Q: What does GAM give for a (100)-oriented surface of Au₃In₅Sb (Imm2) (9.3 Å slab) (remark: doubtful: it includes the strain energy of another functional's geometry)?
A: The surface energy γ is 0.20 J/m2.

Q: What does optPBE-vdW give for neutral lithium at an interstitial site (Liᵢ) in MgZn₇S₄Se₄ (P3m1) (48-atom cell, chemical potentials of the pure elements) (remark: doubtful: it includes the strain energy of another functional's geometry)?
A: The E_f is 0.82 eV.

Task: estimate the DFT (PBEsol) result for ReMo2WB8 (Pm).
Answer: E_f -0.40 eV atom⁻¹

Q: What does DFT (r2SCAN) give for a (111)-oriented surface of L12 MnPd₃ (Pm-3m) (6.7 Å slab)?
A: The magnetic moment is 1.28 μ_B/atom.

Q: What does DFT (LDA) give for a (11-20)-oriented surface of HgZn₂S₃ (P3m1) (7.8 Å slab)?
A: The conduction band minimum below the vacuum level is 4.05 eV.

Task: estimate the hybrid DFT (HSE06) result for a (100)-oriented surface of Ti₂Pt (I4/mmm) (9.4 Å slab) (remark: doubtful: it includes the strain energy of another functional's geometry).
Answer: surface energy γ 2.38 J/m2

Q: What does TM give for a neutral Ge vacancy in Zr3CuAl3Ge2 (P-62m) (27-atom cell)?
A: The density of electronic states g(E) within roughly 0.4 eV on either side of the Fermi level is 0.545 states/eV per atom.

Q: What does DFT (PBEsol) give for ZrMn₆AlIn₄Sn (P-6m2)?
A: The mean atomic volume is 16.3 Å³ per atom.

Task: estimate the DFT (PBEsol) result for a (100)-oriented surface of Sr₆MgAg (I4/mmm) (11.4 Å slab).
Answer: surface energy γ 0.42 J/m2

Q: What does DFT (r2SCAN) give for Zr substituting for La in La2Ir3CoSi4 (P-4m2) (1 in 6)?
A: The density of electronic states g(E) within roughly 0.4 eV on either side of the Fermi level is 0.433 states/eV per atom.

Task: estimate the BEEF-vdW result for the (100) surface of BaTiRhP2 (I-4m2) (5.9 Å film).
Answer: density of electronic states g(E) within roughly 0.2 eV on either side of the Fermi level 0.773 states/eV per atom

Task: estimate the DFT (PBEsol) result for MgNi₂In (P6₃/mmc).
Answer: mean atomic volume 14.9 Å³ per atom

Task: estimate the hybrid DFT (HSE06) result for Cs₅AuBr₄ (I4/mmm).
Answer: mean atomic volume 50.0 Å³ per atom

Task: estimate the OFR2 result for neutral interstitial oxygen (Oᵢ) in BaTl₂Cr₂O₈ (R-3m) (periodic cell with 26 atoms).
Answer: net magnetic moment of the simulation cell (spin only) 2 μ_B and maximum site-projected spin moment 1.256 μ_B

Task: estimate the hybrid DFT (HSE06) result for a neutral vacancy on the nitrogen sublattice (V_N) (site 2 of 3) in In₂Al₄N₃P₃ (P3m1) (periodic cell with 48 atoms).
Answer: theoretical largest energy gap near the Fermi level 0.349 eV, theoretical energy gap between occupied and unoccupied states 0.000 eV and maximum site-projected spin moment 0.087 μ_B

Q: What does DFT (r2SCAN) give for a (010)-oriented surface of AgCuO₂ (P2₁/c) (4.9 Å slab)?
A: The theoretical bandgap is 0.00 eV.

Task: estimate the DFT (PBEsol) result for a (010)-oriented surface of Ga₃PAs₂ (Cmc2₁) (10.2 Å slab).
Answer: E_vac − E_VBM 4.90 eV

Q: What does DFT (PBEsol) give for a neutral vacancy on the niobium sublattice (V_Nb) (site 2 of 5) in Ta₃Nb₅P₈ (Cm) (32-atom cell, chemical potentials of the pure elements)?
A: The E_f is 4.79 eV.

Q: What does DFT (r2SCAN) give for a neutral Rh vacancy (5-fold site) in La2Rh3GaSi4 (P-4m2) (30-atom cell, from the pure elements)?
A: The E_f is 2.42 eV.

Task: estimate the r²SCAN+D3(BJ) result for a neutral In vacancy (site 1 of 3) in Sc4In3AlN8 (R3m) (48-atom cell) (remark: doubtful: the moment doesn't fit the electron count, so bands are partly filled on this k-mesh).
Answer: net magnetic moment of the simulation cell (spin only) 1.8 μ_B and maximum site-projected spin moment 0.460 μ_B

Q: What does HSEsol give for a (101)-oriented surface of Sc₅Ru₄Pt (P4/mmm) (12.5 Å slab)?
A: The density of electronic states g(E) within roughly 0.2 eV on either side of the Fermi level is 0.458 states/eV per atom.

Task: estimate the hybrid DFT (HSE06) result for a (101)-oriented surface of Ti₂RuNi₂Al₅ (P4/mmm) (8.6 Å slab).
Answer: density of electronic states g(E) within roughly 0.2 eV on either side of the Fermi level 0.487 states/eV per atom

Q: What does hybrid DFT (HSE06) give for HfTa2Nb3C6 (P3m1)?
A: The density of electronic states g(E) within roughly 0.4 eV on either side of the Fermi level is 0.273 states/eV per atom.

Task: estimate the DFT (PBEsol) result for a (110)-oriented surface of Ti₃CoZn₂ (P4/mmm) (8.5 Å slab).
Answer: density of electronic states g(E) within roughly 0.2 eV on either side of the Fermi level 1.099 states/eV per atom, electron spin polarization in an energy window around EF 13.11 % and maximum site-projected spin moment 0.799 μ_B

Q: What does hybrid DFT (HSE06) give for the (11-20) surface of MgYbGa4 (P-6m2) (8.7 Å film)?
A: The density of electronic states g(E) within roughly 0.2 eV on either side of the Fermi level is 0.344 states/eV per atom.

Q: What does r²SCAN+D3(BJ)-ATM give for neutral hydrogen at an interstitial site (Hᵢ) in Mg₂RhIn₃ (Pmma) (periodic cell with 24 atoms)?
A: The density of electronic states g(E) within roughly 0.4 eV on either side of the Fermi level is 0.279 states/eV per atom.

Q: What does DFT (r2SCAN) give for a neutral selenium antisite on the arsenic site (Se_As) in Tl₃AsSe₃ (R3m) (periodic cell with 28 atoms)?
A: The average outward breathing displacement of the defect's nearest neighbours is 0.131 Å and the maximum atomic displacement in the host lattice is 0.149 Å.

Q: What does DFT (PBEsol) give for a (110)-oriented surface of MgTiTa (P4/nmm) (9.2 Å slab)?
A: The work function φ is 4.19 eV.

Task: estimate the DFT (r2SCAN) result for a (110)-oriented surface of Co₄Zn (I4/m) (11.8 Å slab).
Answer: magnetic moment 1.44 μ_B/atom

Task: estimate the r²SCAN+D3(BJ) result for a zirconium-for-bismuth substitution (Zr_Bi) (site 3 of 3) in Bi₃InTe₆ (Cm) (site fraction 1/9) (remark: doubtful).
Answer: net magnetic moment of the simulation cell (spin only) 0.996 μ_B

Q: What does HISS give for a neutral zirconium antisite on the strontium site (Zr_Sr) in Sr₂ZrAlO₆ (Fm-3m) (periodic cell with 30 atoms)?
A: The density of electronic states g(E) within roughly 0.4 eV on either side of the Fermi level is 0.252 states/eV per atom.

Task: estimate the DFT (PBEsol) result for Y₂Au₂ZnHg₂ (Cm).
Answer: E_f -0.60 eV atom⁻¹